Computed values

We ran LAK on r2SCAN geometries on an In atom (bonded to 5 O; to 6 O without the defect; 2.47 Å from the defect) at an O vacancy (charge +2; the missing O was bonded to 1 In, 1 Ga and 1 Zn; nearest metals Ga at 2.3 Å, In at 2.5 Å, Zn at 2.7 Å, Ga at 2.7 Å and Ga at 3.2 Å) in amorphous InGaZnO4 (remark: such values missed their lab check, which had only other elements; a learned potential made the glass) and found that its quadrupole coupling C_Q of ¹¹⁵In is -157 MHz.